{"formula": "bare monoclinic HfO2(-111)", "case": "C atom (in C6H18N3Sn; bonded to 3 H and N; C-N 1.45 Å) of the adsorbed product of the step Sn(NMe2)4 → Sn(NMe2)3* + NMe2*, coverage 0.76 per nm²", "xc": "HSE06 ΔSCF on r2SCAN+rVV10 geometries", "remark": "not checked against measurements; the product may have lower forms", "ΔBE(C 1s) relative to C bound to 3 H and N in TDMASn vapor [eV]": -0.28}
{"formula": "clean Pt(111) surface", "case": "C atom (in C9H15Pt; bonded to H, 2 C and Pt; one of 2 alike) of the adsorbed product of the step Pt(MeCp)Me3 → C9H15Pt* + H* (Pt(MeCp)Me3 dissociates at a C-H bond of the ring's methyl), areal coverage of 0.94 per square nanometer", "xc": "PBEsol ΔSCF on r2SCAN+rVV10 geometries", "remark": "not checked against measurements; the program warned about the relaxation's electronic state; the product may have lower forms", "core-level C 1s binding-energy shift (relative to C bonded to H, 2 C and Pt in gaseous Pt(MeCp)Me3, which has several such atoms, after adding the adsorbate-free surface's work function) [eV]": 0.18}
{"formula": "clean Ge(100)-p(2×2) with buckled dimers", "case": "C atom (in CH3Al; bonded to 3 H and Al) of the adsorbed product of the step AlMe2* → AlMe* + Me* (earlier: AlMe3 monomer dissociates at its bond to Me), areal coverage of 0.78 per square nanometer", "xc": "PBEsol ΔSCF on r2SCAN+rVV10 geometries", "remark": "not checked against measurements; the product may have lower forms", "C 1s core-electron binding energy shift (ΔCEBE) relative to C attached to 3 H and Al in an isolated Al(CH3)3 molecule [eV]": -1.29}
{"formula": "H-terminated Si(100)-(2×1) (one H per dimer atom)", "case": "C atom (in C7H9Mn; bonded to 3 C and Mn) of the adsorbed product of the step Si-H* + Mn(EtCp)2 → Si-Mn(EtCp)* + EtCpH, areal coverage of 0.85 per square nanometer", "xc": "r2SCAN ΔSCF on r2SCAN+rVV10 geometries", "remark": "not checked against measurements; the free molecule's spin state is unsure; the product may have lower forms", "C 1s CLS relative to C coordinated to 4 H in an isolated CH4 molecule [eV]": -1.26, "ΔBE_initial(C 1s) vs. C bonded to 4 H in CH4(g) [eV]": 1.70, "C 1s final-state shift (screening part only) vs. C bonded to 4 H in CH4(g) [eV]": -2.96}
{"formula": "Ru(0001)-(2×2) with 0.25 ML of O in hcp sites", "case": "C atom (in C8H20N2Si; bonded to 3 H and C; one of 4 alike) of reacted SiH2(NEt2)2 (split into C8H20N2Si (on O and Ru) and 2 × H (on Ru)), areal coverage of 0.57 per square nanometer", "xc": "r2SCAN ΔSCF on r2SCAN+rVV10 geometries", "remark": "not checked against measurements; other products may be lower", "core-level C 1s binding-energy shift (relative to C bonded to 3 H and C in gaseous SiH2(NEt2)2, after adding the adsorbate-free surface's work function) [eV]": -0.21, "initial-state part of the C 1s shift (relative to C bonded to 3 H and C in gaseous SiH2(NEt2)2, after adding the adsorbate-free surface's work function) [eV]": 1.01, "final-state (screening) part of the C 1s shift (relative to C bonded to 3 H and C in gaseous SiH2(NEt2)2, after adding the adsorbate-free surface's work function) [eV]": -1.22}
{"formula": "clean Al(111) surface", "case": "C atom (in C6H5CoO; bonded to O and Co) of the adsorbed product of the step CoCp(CO)2 → Co(C5H5)(CO)* + CO*, areal coverage of 0.91 per square nanometer", "xc": "RPBE ΔSCF on r2SCAN+rVV10 geometries", "remark": "not checked against measurements; the product may have lower forms", "C 1s binding energy shift vs. C bound to O and Co in gaseous CpCo(CO)2 (adsorbate-free surface's work function added) [eV]": -2.37}
{"formula": "amorphous Al2O3 bearing 7.2 fluorine atoms per square nanometer", "case": "C atom (bonded to H, 2 C and Pt, and to Al of the surface) of intact adsorbed Pt(MeCp)Me3, areal coverage of 0.90 per square nanometer", "xc": "PBEsol ΔSCF on r2SCAN+rVV10 geometries", "remark": "not checked against measurements; one small patch, and a learned potential made the glass; the surface is metastable, as it has a lower form", "core-level C 1s binding-energy shift (relative to C bonded to H, 2 C and Pt in gaseous Pt(MeCp)Me3, 1.43, 1.43 and 2.33 Å from its heavy neighbours) [eV]": 0.75}
{"formula": "clean Ta(110) surface", "case": "C atom (bonded to H, 2 C and Hf, and to 3 Ta of the surface) of intact adsorbed HfCp(NMe2)3, areal coverage of 0.81 per square nanometer", "xc": "RPBE ΔSCF on r2SCAN+rVV10 geometries", "remark": "not checked against measurements; partly dissociated, with a bond stretched by over 18%", "core-level C 1s binding-energy shift (relative to C bonded to H, 2 C and Hf in gaseous HfCp(NMe2)3, after adding the adsorbate-free surface's work function) [eV]": 0.06}
{"formula": "α-cristobalite SiO2(101) with 4.9 single silanols per nm²", "case": "C atom (in C8H23OSb2Si2; bonded to 3 H and C) of the adsorbed product of the step O-Sb(OEt)2* + Sb(SiMe3)3 → O-Sb(OEt)(Sb(SiMe3)2)* + SiMe3(OEt) (earlier: Sb(OEt)3 binds at O-H and loses OEt as EtOH), coverage 0.61 per nm²", "xc": "r2SCAN ΔSCF on r2SCAN+rVV10 geometries", "remark": "not checked against measurements; the product may have lower forms; less sure, as electrons probably drifted into a level that the hole pulls down", "core-level C 1s binding-energy shift (relative to C bonded to 3 H and C in gaseous Sb(OEt)3) [eV]": -0.17, "final-state (screening) part of the C 1s shift (relative to C bonded to 3 H and C in gaseous Sb(OEt)3) [eV]": -0.79}
{"formula": "hydroxylated monoclinic ZrO2(-111) surface (4.5 bridging OH/nm²)", "case": "C atom (bonded to H, O and 2 C) of intact adsorbed AlMe2(OiPr), areal coverage of 0.75 per square nanometer", "xc": "HSE06 ΔSCF on r2SCAN+rVV10 geometries", "remark": "not checked against measurements; a bond of the surface opens", "C 1s XPS chemical shift vs. C bonded to H, O and 2 C in gaseous dimethylaluminium isopropoxide [eV]": -0.90}
{"formula": "(0001) surface of AlN with three fluorine atoms for every four outermost aluminum atoms", "case": "C atom (bonded to 3 H and Ga, and to Al of the surface; C-Ga 2.00 Å, C-surface Al 2.13 Å) of intact adsorbed GaMe3, areal coverage of 1.00 per square nanometer", "xc": "HSE06 ΔSCF on r2SCAN+rVV10 geometries", "remark": "not checked against measurements; the slab has an unscreened polarization field; at best metastable, as a reacted form is lower; a bond of the surface opens", "C 1s XPS chemical shift vs. gas-phase Ga(CH3)3 (C bonded to 3 H and Ga) [eV]": 0.71}
{"formula": "clean hexagonal 4H-SiC(11-20)", "case": "C atom (bonded to 2 C and N, and to C of the surface) of intact adsorbed aniline, areal coverage of 0.93 per square nanometer", "xc": "r2SCAN ΔSCF on r2SCAN+rVV10 geometries", "remark": "not checked against measurements", "C 1s core-electron binding energy shift (ΔCEBE) relative to C bonded to N and 2 C in an isolated aniline molecule [eV]": 0.67, "initial-state part of the C 1s shift (relative to C bonded to N and 2 C in gaseous aniline) [eV]": 2.55, "final-state (screening) part of the C 1s shift (relative to C bonded to N and 2 C in gaseous aniline) [eV]": -1.88}
{"formula": "clean Mo(110) surface", "case": "C atom (bonded to 2 H, N and C) of intact adsorbed HNEtMe, areal coverage of 0.89 per square nanometer", "xc": "r2SCAN ΔSCF on r2SCAN+rVV10 geometries", "remark": "not checked against measurements", "core-level C 1s binding-energy shift (relative to C bonded to 2 H, N and C in gaseous HNEtMe, after adding the adsorbate-free surface's work function) [eV]": -0.63, "initial-state part of the C 1s shift (relative to C bonded to 2 H, N and C in gaseous HNEtMe, after adding the adsorbate-free surface's work function) [eV]": 1.75, "final-state (screening) part of the C 1s shift (relative to C bonded to 2 H, N and C in gaseous HNEtMe, after adding the adsorbate-free surface's work function) [eV]": -2.38}
{"formula": "clean In2O3(111) (bixbyite, space group Ia-3)", "case": "C atom (bonded to 3 H and C; C-C 1.51 Å) of intact adsorbed iPrOH, areal coverage of 0.56 per square nanometer", "xc": "r2SCAN ΔSCF on r2SCAN+rVV10 geometries", "remark": "not checked against measurements", "core-level C 1s binding-energy shift (relative to C bonded to 3 H and C in gaseous iPrOH) [eV]": -0.13, "initial-state part of the C 1s shift (relative to C bonded to 3 H and C in gaseous iPrOH) [eV]": 1.19, "final-state (screening) part of the C 1s shift (relative to C bonded to 3 H and C in gaseous iPrOH) [eV]": -1.32}
{"formula": "pristine TiN (100) facet", "case": "C atom (bonded to H and 2 C; one of 4 alike) of intact adsorbed benzotriazole, areal coverage of 0.86 per square nanometer", "xc": "RPBE ΔSCF on r2SCAN+rVV10 geometries", "remark": "not checked against measurements", "core-level C 1s binding-energy shift (relative to C bonded to H and 2 C in gaseous benzotriazole, a mean over 4 such atoms, after adding the adsorbate-free surface's work function) [eV]": -3.38}
{"formula": "SiO2 on 4H-SiC(0001) and (000-1) (model 3)", "case": "C atom (bonded to 3 Si at 1.87 to 2.00 Å and 1 P at 1.90 Å; bonded to the added P; 1.3 Å into the 4H-SiC from the interface at the Si face (0001) of 4H-SiC) at a Si dangling bond (backed by three C) with P in place of the Si (charge 0; 0.5 Å into the 4H-SiC from the interface at the Si face (0001) of 4H-SiC) in a stack", "xc": "HSE06 ΔSCF", "remark": "atoms' shifts narrowly missed their lab check; one small model of the interface", "ΔBE(C 1s) vs. the interior average of defect-free 4H-SiC [eV]": 0.51}
{"formula": "bare TiO2 anatase (101) surface", "case": "C atom (bonded to H and 2 C) of intact adsorbed pyrrole, areal coverage of 0.86 per square nanometer", "xc": "PBEsol ΔSCF on r2SCAN+rVV10 geometries", "remark": "not checked against measurements", "core-level C 1s binding-energy shift (relative to C bonded to H and 2 C in gaseous pyrrole) [eV]": -0.48}
{"formula": "Ir(111) with a quarter monolayer of O adsorbed at fcc hollows in a (2×2) pattern", "case": "C atom (bonded to 3 H and Al) of intact adsorbed AlMeCl2, areal coverage of 0.98 per square nanometer", "xc": "r2SCAN ΔSCF on r2SCAN+rVV10 geometries", "remark": "not checked against measurements; at best metastable, as a reacted form is lower", "core-level C 1s binding-energy shift (relative to C bonded to 3 H and Al in gaseous AlMeCl2, after adding the adsorbate-free surface's work function) [eV]": -1.94, "initial-state part of the C 1s shift (relative to C bonded to 3 H and Al in gaseous AlMeCl2, after adding the adsorbate-free surface's work function) [eV]": -0.46, "final-state (screening) part of the C 1s shift (relative to C bonded to 3 H and Al in gaseous AlMeCl2, after adding the adsorbate-free surface's work function) [eV]": -1.48}
{"formula": "pristine (010) facet of Pnma NiSi (smallest lattice constant b)", "case": "C atom (bonded to H and 2 C; one of 2 alike) of intact adsorbed RuCp2, areal coverage of 0.89 per square nanometer", "xc": "PBEsol ΔSCF on r2SCAN+rVV10 geometries", "remark": "not checked against measurements; the thin slab distorts; the surface is metastable, as it has a lower form; partly dissociated, with a bond stretched by over 18%", "C 1s core-level shift relative to C bonded to H, 2 C and Ru in gas-phase RuCp2 (adsorbate-free surface's work function added) [eV]": -1.26}
{"formula": "hydroxylated β-Ga2O3(010), with 5.8 terminal OH and 5.8 bridging OH per nm²", "case": "C atom (in C5H7O2; bonded to 3 H and C; 1.5 Å above the adsorbate-free surface's top heavy atom) of reacted acetylacetone (enol) (split into C5H7O2 (on Ga) and H (on O)), coverage 0.73 per nm²", "xc": "PBEsol ΔSCF on r2SCAN+rVV10 geometries", "remark": "not checked against measurements; other products may be lower", "C 1s chemical shift ΔEb against C with 3 H and one C as neighbours (the heavy one at 1.50 Å) in acetylacetone vapour [eV]": -1.04}
{"formula": "clean Cu(111) surface", "case": "C atom (bonded to 2 H, C and S; one of 2 alike) of intact adsorbed Et2S, areal coverage of 1.14 per square nanometer", "xc": "r2SCAN ΔSCF on r2SCAN+rVV10 geometries", "remark": "not checked against measurements", "core-level C 1s binding-energy shift (relative to C bonded to 2 H, C and S in gaseous Et2S, after adding the adsorbate-free surface's work function) [eV]": -0.79, "initial-state part of the C 1s shift (relative to C bonded to 2 H, C and S in gaseous Et2S, after adding the adsorbate-free surface's work function) [eV]": 1.75, "final-state (screening) part of the C 1s shift (relative to C bonded to 2 H, C and S in gaseous Et2S, after adding the adsorbate-free surface's work function) [eV]": -2.54}
{"formula": "clean Ti(0001) surface", "case": "C atom (in CO; bonded to O, and to 3 Ti of the surface) of reacted Mo(CO)6 (split into C4MoO4 (on Ti), C (on Ti), O (on Ti) and CO (on Ti)), areal coverage of 0.84 per square nanometer", "xc": "PBEsol ΔSCF on r2SCAN+rVV10 geometries", "remark": "not checked against measurements; other products may be lower", "C 1s core-level shift (work function of the adsorbate-free surface added) with respect to C bound to O and Mo in gaseous molybdenum hexacarbonyl [eV]": -4.94}
{"formula": "bare θ-TaN(0001), ending in Ta", "case": "C atom (in C2H6N; bonded to 3 H and N, and to Ta of the surface; one of 2 alike) of reacted SiMe2(NMe2)2 (split into C4H12NSi (on Ta) and C2H6N (on Ta)), areal coverage of 1.12 per square nanometer", "xc": "r2SCAN ΔSCF on r2SCAN+rVV10 geometries", "remark": "not checked against measurements; the surface is metastable, as it has a lower form; other products may be lower", "EB(C 1s) + Φ(adsorbate-free surface) − EB(C 1s, C bonded to 3 H and N in SiMe2(NMe2)2 gas) [eV]": -0.16, "initial-state part of the C 1s shift (relative to C bonded to 3 H and N in gaseous SiMe2(NMe2)2, after adding the adsorbate-free surface's work function) [eV]": 2.80, "final-state (screening) part of the C 1s shift (relative to C bonded to 3 H and N in gaseous SiMe2(NMe2)2, after adding the adsorbate-free surface's work function) [eV]": -2.96}
{"formula": "(0001)-oriented wurtzite-phase ZnO, surface-hydroxylated to 5.6 bridging OH groups/nm²", "case": "C atom (in C2H5; bonded to 3 H and C) of reacted AlEt3 (split into C4H10Al (on O) and C2H5 (on Zn)), areal coverage of 0.92 per square nanometer", "xc": "HSE06 ΔSCF on r2SCAN+rVV10 geometries", "remark": "not checked against measurements; the slab has an unscreened polarization field; other products may be lower", "C 1s binding energy shift relative to C bonded to 3 H and C in gas-phase AlEt3 [eV]": -2.77}